Within r²SCAN, C49 HfSi2 (Cmcm) (substrate: Si(001)) is found to have an in-plane strain for the best simple epitaxial match to the silicon (001) substrate of 5.7 % and a minimum matching area on Si(001) within 2% lattice mismatch of 119 Å².